Calculated properties

ZrO2:Al,Ta (6.25 and 6.25 cat%, respectively) in the monoclinic P21/c phase (in-plane cell vectors of the polar phase's (001) plane scaled by 0% biaxial strain, own orientation of lowest energy, one special quasi-random Zr28Al2Ta2O64 cell) was studied in r2SCAN+rVV10, where its density equals 6.030 g/cm³ and its effective polar phonon frequency equals 343 cm-1.

Within r2SCAN+rVV10//rev-vdW-DF2, scission of surface-bound CCHC into surface-bound CHC and a carbon adatom on Rh(211) (remark: the same calculation in rev-vdW-DF2 missed its lab check; the slab's lower magnetic state isn't used) is found to have an activation barrier from the adsorbed reactant of 1.00 eV.